{"formula": "ZnInGaO4", "sg": "R3m", "case": "indium-site vanadium, ordered structure, +2 charge state", "xc": "r2SCAN", "on-site force constant of V along the softest direction [eV/Å²]": 18.6, "V self-force constant in the principal direction of intermediate stiffness [eV/Å²]": 27.6, "V self-force constant along the stiffest principal axis [eV/Å²]": 27.6}
{"formula": "3C-SiC", "sg": "F-43m", "case": "V on Si's site, charge +1", "xc": "HSE06", "remark": "from a small supercell, whose images affect the defect strongly", "onsite force constant Φii of the vanadium atom along any direction [eV/Å²]": 28.5}
{"formula": "cubic diamond (C)", "case": "substitutional vanadium impurity, relaxed off-site V configuration, +1 charge state", "xc": "HSE06", "remark": "from a small supercell, whose images affect the defect strongly", "on-site force constant of V along the softest direction [eV/Å²]": 26.0, "V self-force constant in the principal direction of intermediate stiffness [eV/Å²]": 61.2, "V self-force constant along the stiffest principal axis [eV/Å²]": 61.2}
{"formula": "zinc blende Ge0.5Si0.5", "case": "germanium-site vanadium, ordered structure, charge state -1, 2 unpaired electrons", "xc": "HSE06", "remark": "from a small supercell, whose images affect the defect strongly", "onsite force constant Φii of the vanadium atom along any direction [eV/Å²]": 12.2}
{"formula": "cubic InP", "sg": "F-43m", "case": "indium-site vanadium, charge state 0, 2 unpaired spins", "xc": "r2SCAN", "onsite force constant Φii of the vanadium atom along any direction [eV/Å²]": 11.3}